Computed values

formula	symmetry	case	method	remark	result
Y$_{2}$AuMg	Fm$\bar{3}$m, no. 225	-2% biaxial strain in the (111) plane	r2SCAN meta-GGA	-	DOS within ~0.2 eV of E$_{F}$ 0.669 states/eV per atom; average Fermi velocity 4.237 10⁵ m/s; E$_{strained}$ − E$_{unstrained}$ 8.187 meV/atom; half-trace of the in-plane stress tensor (compression negative) -2.701 GPa
Ga$_{2}$S$_{2}$Te	R$\bar{3}$m, no. 166	-	DFT-LDA	-	DOS within ~0.2 eV of E$_{F}$ 0.245 states/eV per atom
MnPtCoAl	F-43m	-	HSE12s	-	DOS within ~0.2 eV of E$_{F}$ 0.348 states/eV per atom; spin polarization around the Fermi energy -27.35 %; Hill-averaged shear modulus G$_{H}$ 64.89 GPa; modulus of elasticity (Hill average) 165.7 GPa; elastic constant C$_{11}$ 176.3 GPa; elastic constant C$_{12}$ 97.74 GPa
CoAg	P2$_{1}$/m, no. 11	-	HISS	doubtful: it relaxed to a cell whose proportions differ from the given one's by over 8%	DOS within ~0.2 eV of E$_{F}$ 0.273 states/eV per atom; spin polarization around the Fermi energy -10.44 %; maximum site-projected spin moment 2.010 μ_B
Y3Ru2Al	P4/mmm	on the lattice of Y3Ru2In	GGA-PBEsol	-	DOS within ~0.2 eV of E$_{F}$ 0.559 states/eV per atom; Hill-averaged shear modulus G$_{H}$ 39.35 GPa; modulus of elasticity (Hill average) 101.4 GPa; elastic constant C$_{11}$ 161.7 GPa; elastic constant C$_{12}$ 45.63 GPa; elastic constant C$_{13}$ 56.61 GPa
TaCo	Immm, no. 71	-	r2SCAN meta-GGA	-	DOS within ~0.2 eV of E$_{F}$ 0.697 states/eV per atom; Hill-averaged shear modulus G$_{H}$ 86.79 GPa; modulus of elasticity (Hill average) 233.1 GPa; total energy with respect to the Pnma structure 50.26 meV/atom; Voigt-Reuss-Hill Poisson ratio ν$_{VRH}$ 0.343; longitudinal wave velocity of the polycrystalline aggregate 5.081 km s⁻¹
HfSnVS$_{6}$	P312, no. 149	-	vdW-DF-C09	-	DOS within ~0.2 eV of E$_{F}$ 0.401 states/eV per atom; spin polarization around the Fermi energy 30.94 %; maximum site-projected spin moment 0.789 μ_B
AlBiS	Cmc2$_{1}$, no. 36	-	OFR2	-	DOS within ~0.2 eV of E$_{F}$ 0.141 states/eV per atom
ordered W$_{0.25}$Mo$_{0.75}$	P2$_{1}$/m, no. 11	-	rSCAN	-	DOS within ~0.2 eV of E$_{F}$ 0.801 states/eV per atom
MoSiO2	P3m1	-	optB88-vdW	-	DOS within ~0.2 eV of E$_{F}$ 0.316 states/eV per atom; average Fermi velocity 5.544 10⁵ m/s
Co3CuN	Pm-3m	-	r2SCAN+SOC	-	DOS within ~0.2 eV of E$_{F}$ 0.386 states/eV per atom; maximum site-projected spin moment 1.666 μ_B; maximum absolute local orbital moment 0.093 μ_B
Li$_{7}$Cu	Cmmm, no. 65	+3% shear strain between [010] and [100]	DFT-LDA	-	DOS within ~0.2 eV of E$_{F}$ 0.394 states/eV per atom; E$_{strained}$ − E$_{unstrained}$ 0.798 meV/atom; shearing stress (τ) 0.543 GPa
Hf$_{3}$Mo$_{2}$C$_{2}$N$_{3}$	R3m, no. 160	at 5 GPa	AM05	-	DOS within ~0.2 eV of E$_{F}$ 0.380 states/eV per atom
Fe5CoNi	Cm	-4.5% biaxial strain in the (100) plane	DFT-LDA	-	DOS within ~0.2 eV of E$_{F}$ 1.227 states/eV per atom; spin polarization around the Fermi energy -42.22 %; maximum site-projected spin moment 2.507 μ_B
GePb3	Pmmn	-	GGA-PBEsol	-	DOS within ~0.2 eV of E$_{F}$ 0.254 states/eV per atom
VW$_{2}$S$_{6}$	Cm, no. 8	-	rev-vdW-DF2	doubtful: the average over energy may be far from the value at the Fermi level itself, and can even change the other way	DOS within ~0.2 eV of E$_{F}$ 0.385 states/eV per atom
Ba$_{2}$AgHg$_{4}$Sb$_{3}$	P$\bar{4}$m2, no. 115	-	r2SCAN meta-GGA	doubtful	DOS within ~0.2 eV of E$_{F}$ 0.345 states/eV per atom
A7 P	R$\bar{3}$m, no. 166	+1% uniaxial strain along [1-100]	r2SCAN+D3(BJ)	-	DOS within ~0.2 eV of E$_{F}$ 0.141 states/eV per atom; E$_{strained}$ − E$_{unstrained}$ 0.553 meV/atom; uniaxial normal stress (compression negative) 1.287 GPa
ScRuC$_{2}$	P4/nmm, no. 129	on the lattice of ScFeC2	WC	-	DOS within ~0.2 eV of E$_{F}$ 0.466 states/eV per atom
CaRhN	P4$_{2}$/mmc, no. 131	-	HSE06 hybrid DFT	-	DOS within ~0.2 eV of E$_{F}$ 0.243 states/eV per atom
Ca$_{2}$HfNbSe$_{6}$	P4/mmm, no. 123	on the lattice of Sr2HfNbSe6	SOGGA	-	DOS within ~0.2 eV of E$_{F}$ 0.342 states/eV per atom
Nb$_{3}$TiB$_{2}$Sn$_{2}$	P3m1, no. 156	-	r2SCAN meta-GGA	-	DOS within ~0.2 eV of E$_{F}$ 0.459 states/eV per atom; Hill-averaged shear modulus G$_{H}$ 86.37 GPa; modulus of elasticity (Hill average) 217.4 GPa; elastic constant C$_{11}$ 238.5 GPa; elastic constant C$_{12}$ 100.2 GPa; elastic constant C$_{13}$ 102.9 GPa
Pd$_{2}$Al	P6$_{3}$/mmc, no. 194	on the lattice of Pd2Pb	rSCAN	-	DOS within ~0.2 eV of E$_{F}$ 0.378 states/eV per atom
TaS$_{2}$	Fmm2, no. 42	-	vdW-DF-cx	-	DOS within ~0.2 eV of E$_{F}$ 0.779 states/eV per atom; average Fermi velocity 2.649 10⁵ m/s
Pt$_{4}$NiCu$_{5}$	P4/mmm, no. 123	on the lattice of Pt4AuCu5	r2SCAN meta-GGA	-	DOS within ~0.2 eV of E$_{F}$ 0.894 states/eV per atom; spin polarization around the Fermi energy -29.62 %; maximum site-projected spin moment 0.538 μ_B
IrCu$_{5}$	R32, no. 155	-2.25% biaxial strain in the (10-10) plane	HSE06 hybrid DFT	-	DOS within ~0.2 eV of E$_{F}$ 0.287 states/eV per atom; E$_{strained}$ − E$_{unstrained}$ 8.845 meV/atom; half-trace of the in-plane stress tensor (compression negative) -4.792 GPa
IrPtCuAl$_{3}$	Pmm2, no. 25	-	r2SCAN meta-GGA	-	DOS within ~0.2 eV of E$_{F}$ 0.469 states/eV per atom
TaMo2B2	P4/mbm	+1.6% biaxial strain in the (001) plane	r2SCAN meta-GGA	-	DOS within ~0.2 eV of E$_{F}$ 0.501 states/eV per atom; half-trace of the in-plane stress tensor (compression negative) 9.374 GPa
HgZnSSe	P2/m, no. 10	-	HSE06 hybrid DFT	-	DOS within ~0.2 eV of E$_{F}$ 0.202 states/eV per atom
Hf$_{3}$Zr$_{3}$PtPd	R3, no. 146	-	HSE06 hybrid DFT	-	DOS within ~0.2 eV of E$_{F}$ 0.782 states/eV per atom
Y2Zr6SO	Fm-3m	-	TM	-	DOS within ~0.2 eV of E$_{F}$ 0.654 states/eV per atom
V$_{4}$Mo$_{3}$Ru$_{2}$	P$\bar{3}$m1, no. 164	at 2 GPa	GGA-PBEsol	-	DOS within ~0.2 eV of E$_{F}$ 0.700 states/eV per atom